Calculated properties

We ran DFT-r2SCAN on the 119Sn Mössbauer resonance in Sn6Au3Rh (space group P2_1/c, #14) and found that its ⟨δ⟩ relative to CaSnO3 or SnO2 is 2.33 mm/s.